Relaxed structures from a DFT study of W on Si's site at the 90° Shockley partial in Si (Fd-3m)

They can include metastable forms and reference structures, such as a clean host or a free molecule. Learned potentials proposed many of the starting structures, and made any amorphous part.

The defect in the dipole's cell (Si575W, net moment 2 μB), relaxed in r2SCAN:
576
Lattice="18.8602 -18.9094 0.0129 21.0645 18.9094 -0.0214 0 0 15.3992" pbc="T T T"
Si 19.641 -16.153 0.018
Si 21.832 -15.362 0.014
Si 15.07 -12.997 0.014
Si 17.292 -12.203 0.016
Si 23.924 -12.162 0.012
Si 10.539 -9.866 0.013
Si 17.258 -9.838 0.011
Si 19.521 -6.688 0.009
Si 26.131 -6.697 -0.001
Si 8.258 -5.884 0.01
Si 15.068 -5.894 0.004
Si 21.748 -5.899 0.007
Si 28.342 -5.931 0.022
Si 28.386 -3.586 0.03
Si 15.167 -3.527 0.003
Si 21.854 -3.54 0.008
Si 3.679 -2.759 0.02
Si 24.089 -2.751 0.001
Si 17.438 -2.746 -0.002
Si 17.738 -0.398 0.011
Si 1.082 0.394 0.029
Si 19.978 0.401 -0.006
Si 34.016 2.705 0.014
Si 7.34 2.789 0.001
Si 20.26 2.75 0.006
Si 13.745 2.895 0.017
Si 29.332 3.431 0.046
Si 22.51 3.545 0.005
Si 36.225 3.548 0.005
Si 15.954 3.607 0.007
Si 29.361 5.828 0.021
Si 16.015 5.942 0.01
Si 22.617 5.903 0.004
Si 31.607 6.642 -0.001
Si 18.226 6.711 0.003
Si 24.861 6.678 0.007
Si 24.891 9.045 0.004
Si 11.645 9.062 -0.009
Si 18.248 9.057 0.006
Si 13.85 9.826 0.025
Si 20.455 9.849 -0.001
Si 27.126 9.827 0.015
Si 20.421 12.204 -0.003
Si 27.102 12.203 0.002
Si 16.02 12.941 -0.011
Si 22.63 12.994 -0.005
Si 22.536 15.352 -0.007
Si 18.104 16.133 -0.011
Si 3.348 -0.401 0.081
Si 7.63 0.427 0.071
Si 13.826 12.159 0.058
Si 30.599 -2.854 0.157
Si 13.349 0.613 0.263
Si 31.137 -0.61 0.661
Si 11.135 0.616 1.255
Si 33.34 -0.607 1.661
Si 11.719 -3.424 1.806
Si 10.579 2.868 1.76
Si 16.323 -16.149 1.942
Si 18.524 -15.348 1.943
Si 18.421 -12.993 1.935
Si 25.025 -12.961 1.922
Si 13.895 -12.256 1.937
Si 20.636 -12.227 1.928
Si 13.872 -9.863 1.92
Si 20.634 -9.873 1.868
Si 27.19 -9.819 1.907
Si 16.107 -9.059 1.922
Si 29.407 -9.095 1.926
Si 9.428 -9.042 1.943
Si 22.829 -9.037 1.929
Si 29.401 -6.776 1.933
Si 16.162 -6.684 1.941
Si 22.838 -6.687 1.93
Si 9.434 -6.637 1.93
Si 18.404 -5.892 1.922
Si 25.053 -5.907 1.924
Si 11.685 -5.823 1.869
Si 25.144 -3.554 1.927
Si 4.833 -3.536 1.949
Si 18.514 -3.529 1.932
Si 33.749 -2.897 1.928
Si 14.057 -2.7 1.908
Si 20.77 -2.748 1.929
Si 21.047 -0.397 1.913
Si 27.614 -0.427 1.884
Si 23.32 0.392 1.863
Si 37.708 0.4 1.915
Si 23.621 2.741 1.918
Si 4.077 2.756 1.933
Si 16.967 2.757 1.937
Si 32.732 3.384 1.93
Si 19.194 3.547 1.933
Si 25.915 3.491 1.915
Si 6.227 3.606 1.905
Si 12.712 3.73 1.921
Si 32.719 5.8 1.921
Si 19.297 5.902 1.929
Si 25.988 5.867 1.921
Si 12.735 6.038 1.931
Si 14.95 6.74 1.935
Si 21.521 6.697 1.928
Si 8.343 6.767 1.862
Si 28.265 9.028 1.938
Si 14.954 9.067 1.946
Si 21.554 9.057 1.927
Si 17.153 9.848 1.93
Si 23.779 9.845 1.926
Si 17.117 12.191 1.928
Si 23.754 12.21 1.924
Si 19.309 12.988 1.923
Si 25.978 13.007 1.927
Si 19.211 15.338 1.915
Si 21.396 16.142 1.916
Si 21.081 18.5 1.926
Si 31.593 -6.011 2.021
Si 27.36 -2.784 1.957
Si 7.057 -2.708 1.956
Si 14.53 -0.372 2.009
Si 4.48 0.41 2.001
Si 16.748 0.403 1.961
Si 30.384 2.646 2.031
Si 28.25 6.628 1.96
Si 31.575 -3.686 2.09
Si 6.793 -0.341 2.107
Si 29.811 0.339 2.323
Si 11.234 -0.342 3.462
Si 34.249 0.332 3.678
Si 9.468 3.683 3.695
Si 26.092 -9.07 3.839
Si 12.772 -9.031 3.847
Si 12.79 -6.631 3.825
Si 24.089 -2.744 3.848
Si 10.659 -2.649 3.754
Si 24.302 -0.394 3.824
Si 36.564 -0.419 3.784
Si 1.103 0.404 3.846
Si 26.518 0.376 3.776
Si 33.981 2.697 3.829
Si 13.685 2.783 3.828
Si 22.524 3.541 3.845
Si 36.205 3.521 3.836
Si 22.629 5.904 3.847
Si 9.45 6.008 3.764
Si 24.876 6.683 3.844
Si 24.909 9.059 3.846
Si 20.412 12.194 3.848
Si 27.145 12.251 3.847
Si 22.619 12.984 3.846
Si 22.518 15.34 3.841
Si 18.108 16.144 3.838
Si 19.647 -16.147 3.869
Si 21.835 -15.347 3.87
Si 15.056 -13.024 3.858
Si 21.738 -12.998 3.863
Si 17.282 -12.237 3.861
Si 23.928 -12.196 3.857
Si 10.545 -9.871 3.863
Si 17.182 -9.872 3.857
Si 23.894 -9.854 3.855
W 19.487 -9.057 3.859
Si 26.092 -6.742 3.85
Si 19.536 -6.614 3.856
Si 28.307 -6.04 3.854
Si 15.052 -5.869 3.864
Si 21.773 -5.874 3.856
Si 8.321 -5.805 3.864
Si 28.331 -3.732 3.864
Si 34.817 -3.612 3.88
Si 15.127 -3.492 3.87
Si 21.865 -3.525 3.852
Si 8.31 -3.389 3.854
Si 3.654 -2.768 3.865
Si 17.421 -2.742 3.867
Si 3.334 -0.408 3.871
Si 17.724 -0.392 3.922
Si 13.431 0.426 3.901
Si 19.996 0.398 3.872
Si 20.273 2.749 3.855
Si 26.988 2.702 3.877
Si 7.295 2.892 3.857
Si 15.902 3.555 3.857
Si 29.356 5.821 3.916
Si 15.993 5.907 3.859
Si 31.608 6.634 3.855
Si 18.208 6.689 3.853
Si 11.643 6.773 3.852
Si 18.237 9.039 3.851
Si 11.639 9.093 3.859
Si 13.857 9.817 3.878
Si 20.445 9.838 3.852
Si 27.148 9.859 3.855
Si 13.841 12.139 3.91
Si 16.019 12.956 3.862
Si 30.465 -2.87 4.025
Si 29.325 3.423 3.979
Si 7.704 0.601 4.123
Si 29.909 -0.619 4.53
Si 9.907 0.607 5.124
Si 27.695 -0.613 5.522
Si 10.445 2.851 5.628
Si 11.709 -3.434 5.739
Si 33.413 -0.432 5.715
Si 37.695 0.392 5.704
Si 8.357 6.748 5.714
Si 21.102 18.508 5.743
Si 16.298 -16.159 5.787
Si 18.506 -15.36 5.794
Si 18.411 -13.003 5.793
Si 25.024 -12.946 5.796
Si 13.939 -12.208 5.784
Si 20.629 -12.24 5.8
Si 13.896 -9.831 5.78
Si 27.197 -9.828 5.76
Si 22.815 -9.055 5.783
Si 29.402 -9.065 5.794
Si 9.427 -9.048 5.79
Si 16.127 -9.045 5.798
Si 16.176 -6.679 5.778
Si 22.819 -6.709 5.784
Si 29.397 -6.743 5.802
Si 9.432 -6.647 5.786
Si 31.602 -6.001 5.843
Si 18.416 -5.89 5.796
Si 25.03 -5.941 5.777
Si 11.679 -5.832 5.764
Si 4.818 -3.553 5.78
Si 25.092 -3.605 5.778
Si 18.528 -3.533 5.787
Si 27.301 -2.896 5.769
Si 33.704 -2.795 5.784
Si 7.027 -2.71 5.771
Si 14.017 -2.694 5.818
Si 20.783 -2.747 5.78
Si 21.065 -0.398 5.791
Si 4.319 0.404 5.822
Si 16.589 0.409 5.845
Si 23.304 0.405 5.773
Si 4.08 2.768 5.784
Si 16.955 2.751 5.784
Si 23.6 2.755 5.781
Si 19.19 3.54 5.776
Si 25.875 3.528 5.781
Si 32.857 3.506 5.787
Si 6.236 3.628 5.801
Si 12.658 3.584 5.754
Si 12.703 5.929 5.762
Si 19.295 5.899 5.777
Si 25.972 5.893 5.78
Si 32.783 5.879 5.775
Si 14.915 6.696 5.784
Si 21.523 6.688 5.773
Si 28.228 6.664 5.81
Si 14.937 9.036 5.799
Si 21.554 9.049 5.773
Si 28.256 9.049 5.787
Si 17.144 9.817 5.777
Si 23.78 9.833 5.772
Si 17.12 12.158 5.773
Si 23.75 12.198 5.768
Si 19.305 12.987 5.771
Si 25.971 12.992 5.77
Si 19.215 15.344 5.766
Si 21.403 16.145 5.767
Si 20.621 -9.888 5.853
Si 31.579 -3.679 5.898
Si 6.527 -0.376 5.883
Si 14.266 -0.333 5.947
Si 30.634 2.678 5.889
Si 31.23 0.37 6.176
Si 9.814 -0.373 7.309
Si 26.777 0.331 7.538
Si 10.408 -2.682 7.596
Si 24.454 -0.409 7.64
Si 34.517 0.371 7.602
Si 9.465 3.675 7.587
Si 9.442 5.998 7.641
Si 19.641 -16.154 7.719
Si 21.832 -15.362 7.725
Si 15.071 -12.997 7.715
Si 21.746 -13.01 7.725
Si 17.292 -12.203 7.718
Si 23.924 -12.162 7.712
Si 10.54 -9.866 7.72
Si 17.259 -9.839 7.714
Si 23.912 -9.819 7.714
Si 12.772 -9.052 7.705
Si 19.481 -9.048 7.734
Si 26.117 -9.037 7.689
Si 12.811 -6.666 7.676
Si 19.521 -6.688 7.713
Si 26.131 -6.697 7.701
Si 8.258 -5.884 7.71
Si 15.068 -5.894 7.705
Si 21.748 -5.899 7.709
Si 28.342 -5.931 7.723
Si 28.386 -3.586 7.731
Si 34.808 -3.634 7.685
Si 8.185 -3.511 7.698
Si 15.167 -3.528 7.705
Si 21.854 -3.54 7.709
Si 3.679 -2.759 7.72
Si 24.089 -2.751 7.7
Si 17.438 -2.746 7.711
Si 17.738 -0.398 7.715
Si 36.725 -0.412 7.663
Si 1.082 0.394 7.73
Si 19.978 0.401 7.695
Si 27.024 2.692 7.667
Si 34.016 2.705 7.714
Si 7.34 2.79 7.701
Si 20.26 2.75 7.706
Si 13.745 2.895 7.716
Si 29.332 3.431 7.746
Si 22.51 3.545 7.706
Si 36.225 3.547 7.705
Si 15.954 3.607 7.706
Si 29.361 5.828 7.722
Si 16.015 5.942 7.709
Si 22.617 5.903 7.704
Si 31.608 6.642 7.699
Si 11.646 6.74 7.682
Si 18.226 6.711 7.703
Si 24.862 6.678 7.707
Si 24.891 9.045 7.703
Si 11.645 9.062 7.69
Si 18.248 9.057 7.704
Si 13.85 9.826 7.725
Si 20.455 9.849 7.698
Si 27.126 9.827 7.714
Si 20.421 12.204 7.696
Si 27.102 12.203 7.701
Si 16.02 12.941 7.689
Si 22.63 12.994 7.695
Si 22.536 15.353 7.692
Si 18.104 16.133 7.689
Si 3.348 -0.401 7.781
Si 7.63 0.427 7.771
Si 13.826 12.159 7.758
Si 30.599 -2.854 7.857
Si 13.349 0.613 7.962
Si 31.136 -0.61 8.362
Si 11.135 0.616 8.954
Si 33.34 -0.606 9.362
Si 11.719 -3.424 9.506
Si 10.579 2.867 9.459
Si 16.324 -16.147 9.642
Si 18.525 -15.346 9.644
Si 18.423 -12.99 9.639
Si 25.025 -12.96 9.623
Si 13.896 -12.255 9.638
Si 20.63 -12.2 9.638
Si 13.889 -9.862 9.631
Si 20.598 -9.843 9.645
Si 27.193 -9.82 9.61
Si 16.13 -9.063 9.639
Si 29.409 -9.095 9.627
Si 9.425 -9.042 9.645
Si 22.806 -9.041 9.634
Si 29.402 -6.776 9.633
Si 16.167 -6.686 9.64
Si 22.836 -6.691 9.632
Si 9.433 -6.637 9.63
Si 18.414 -5.905 9.637
Si 25.051 -5.909 9.626
Si 11.685 -5.823 9.57
Si 25.141 -3.556 9.628
Si 4.833 -3.537 9.648
Si 18.518 -3.54 9.641
Si 33.749 -2.896 9.628
Si 14.056 -2.699 9.609
Si 20.77 -2.75 9.63
Si 21.047 -0.398 9.613
Si 27.612 -0.428 9.584
Si 23.319 0.391 9.563
Si 37.709 0.402 9.614
Si 23.621 2.74 9.618
Si 4.079 2.752 9.638
Si 16.966 2.76 9.637
Si 32.732 3.385 9.631
Si 19.193 3.548 9.633
Si 25.914 3.49 9.615
Si 6.227 3.606 9.605
Si 12.713 3.731 9.621
Si 32.72 5.8 9.621
Si 19.297 5.903 9.629
Si 25.987 5.867 9.621
Si 12.735 6.038 9.63
Si 14.95 6.74 9.634
Si 21.521 6.698 9.628
Si 8.343 6.767 9.562
Si 28.262 9.028 9.639
Si 14.955 9.067 9.645
Si 21.554 9.057 9.626
Si 17.154 9.848 9.629
Si 23.779 9.845 9.625
Si 17.117 12.191 9.627
Si 23.754 12.21 9.623
Si 19.309 12.988 9.622
Si 25.978 13.007 9.626
Si 19.211 15.338 9.615
Si 21.396 16.141 9.616
Si 21.081 18.5 9.626
Si 31.594 -6.011 9.721
Si 27.358 -2.785 9.657
Si 7.057 -2.708 9.656
Si 14.529 -0.371 9.71
Si 4.481 0.407 9.702
Si 16.746 0.407 9.663
Si 30.384 2.645 9.731
Si 28.249 6.628 9.66
Si 31.576 -3.686 9.79
Si 6.794 -0.342 9.807
Si 29.809 0.338 10.023
Si 11.233 -0.341 11.162
Si 34.252 0.336 11.378
Si 9.47 3.683 11.395
Si 26.091 -9.069 11.539
Si 12.772 -9.032 11.546
Si 26.094 -6.742 11.55
Si 12.792 -6.631 11.524
Si 24.076 -2.758 11.548
Si 10.658 -2.648 11.453
Si 24.295 -0.404 11.524
Si 36.565 -0.417 11.484
Si 1.103 0.402 11.546
Si 26.513 0.37 11.475
Si 33.986 2.703 11.528
Si 13.685 2.784 11.527
Si 22.524 3.541 11.544
Si 36.21 3.531 11.536
Si 22.628 5.904 11.547
Si 9.452 6.007 11.464
Si 24.875 6.682 11.543
Si 24.907 9.059 11.545
Si 20.412 12.194 11.548
Si 27.144 12.251 11.546
Si 22.619 12.983 11.546
Si 22.518 15.339 11.541
Si 18.108 16.145 11.538
Si 19.648 -16.148 11.569
Si 21.834 -15.345 11.57
Si 15.064 -13.011 11.558
Si 21.735 -12.994 11.563
Si 17.288 -12.214 11.561
Si 23.927 -12.194 11.557
Si 10.544 -9.872 11.563
Si 23.891 -9.851 11.555
Si 17.26 -9.849 11.559
Si 19.485 -9.059 11.558
Si 19.521 -6.699 11.556
Si 28.309 -6.04 11.554
Si 15.054 -5.87 11.563
Si 21.746 -5.904 11.555
Si 8.32 -5.805 11.564
Si 28.331 -3.733 11.563
Si 34.817 -3.611 11.58
Si 15.127 -3.492 11.569
Si 21.849 -3.548 11.551
Si 8.31 -3.39 11.554
Si 3.654 -2.771 11.564
Si 17.421 -2.74 11.566
Si 3.334 -0.411 11.57
Si 17.723 -0.39 11.621
Si 13.43 0.427 11.6
Si 19.996 0.398 11.572
Si 20.272 2.75 11.554
Si 26.985 2.698 11.576
Si 7.297 2.892 11.556
Si 15.901 3.558 11.557
Si 29.355 5.82 11.615
Si 15.992 5.909 11.559
Si 31.606 6.633 11.554
Si 18.208 6.689 11.552
Si 11.644 6.773 11.552
Si 18.237 9.039 11.55
Si 11.643 9.093 11.558
Si 13.86 9.817 11.578
Si 20.445 9.838 11.551
Si 27.145 9.859 11.554
Si 13.842 12.139 11.61
Si 16.02 12.956 11.562
Si 30.465 -2.87 11.725
Si 29.322 3.421 11.679
Si 7.704 0.601 11.823
Si 29.908 -0.619 12.23
Si 9.908 0.607 12.824
Si 27.694 -0.615 13.222
Si 10.446 2.851 13.328
Si 11.709 -3.434 13.438
Si 33.414 -0.431 13.413
Si 37.696 0.394 13.404
Si 8.358 6.747 13.413
Si 21.102 18.508 13.442
Si 16.299 -16.156 13.486
Si 18.507 -15.359 13.492
Si 18.412 -12.999 13.489
Si 25.024 -12.945 13.495
Si 13.939 -12.207 13.483
Si 20.621 -12.21 13.488
Si 20.587 -9.853 13.476
Si 13.911 -9.831 13.469
Si 27.201 -9.829 13.456
Si 22.795 -9.059 13.48
Si 29.405 -9.065 13.492
Si 9.423 -9.048 13.487
Si 16.147 -9.049 13.481
Si 16.181 -6.681 13.478
Si 22.817 -6.713 13.481
Si 29.399 -6.743 13.501
Si 9.432 -6.647 13.485
Si 31.603 -6.001 13.543
Si 18.425 -5.903 13.48
Si 25.028 -5.943 13.475
Si 11.679 -5.831 13.462
Si 4.818 -3.554 13.48
Si 25.09 -3.608 13.478
Si 18.532 -3.544 13.478
Si 27.299 -2.897 13.468
Si 33.704 -2.794 13.483
Si 7.027 -2.711 13.47
Si 14.016 -2.693 13.516
Si 20.782 -2.749 13.478
Si 21.065 -0.4 13.49
Si 4.32 0.401 13.52
Si 16.588 0.412 13.543
Si 23.304 0.404 13.471
Si 4.083 2.764 13.479
Si 16.954 2.754 13.483
Si 23.6 2.753 13.48
Si 19.189 3.541 13.476
Si 25.874 3.527 13.48
Si 32.858 3.507 13.486
Si 6.237 3.628 13.5
Si 12.659 3.584 13.454
Si 12.704 5.929 13.462
Si 19.295 5.9 13.476
Si 25.971 5.893 13.479
Si 32.783 5.88 13.474
Si 14.916 6.697 13.485
Si 21.523 6.689 13.473
Si 28.227 6.663 13.509
Si 14.938 9.036 13.5
Si 21.554 9.049 13.473
Si 28.253 9.049 13.486
Si 17.145 9.817 13.477
Si 23.779 9.833 13.472
Si 17.12 12.158 13.473
Si 23.749 12.198 13.468
Si 19.305 12.987 13.471
Si 25.971 12.991 13.47
Si 19.215 15.344 13.465
Si 21.403 16.145 13.466
Si 31.58 -3.678 13.597
Si 6.528 -0.377 13.583
Si 14.265 -0.332 13.646
Si 30.634 2.678 13.588
Si 31.23 0.37 13.875
Si 9.814 -0.374 15.009
Si 26.777 0.331 15.238
Si 10.408 -2.682 15.296
Si 24.454 -0.409 15.339
Si 34.517 0.371 15.301
Si 9.465 3.675 15.287
Si 9.442 5.998 15.341
Si 21.745 -13.009 15.404
Si 23.914 -9.819 15.4
Si 12.771 -9.051 15.389
Si 19.48 -9.047 15.39
Si 26.118 -9.037 15.381
Si 12.811 -6.666 15.373
Si 34.808 -3.634 15.384
Si 8.185 -3.511 15.398
Si 36.725 -0.412 15.362
Si 27.025 2.692 15.366
Si 11.646 6.74 15.382
